With r2SCAN meta-GGA, we obtain for hexagonal Cu9Mg2Gd in P63/mmc a theoretical VBM–CBM gap of 0.00 eV.
Calculations on tetragonal AlAu2Mg in P4/mmm with r2SCAN meta-GGA yield a density of states at the Fermi energy of 0.25 per eV per atom.